Computed values

BaIr (P6<sub>3</sub>/mmc), Pt<sub>Ir</sub> (site 1 of 2), on 1 of 16 sublattice sites by r2SCAN meta-GGA => unit cell dimension a 4.405 Å, c-axis length 18.08 Å, average nearest-neighbor distance at the 3-coordinate dopant site 2.660 Å, volume change per atom 0.515 %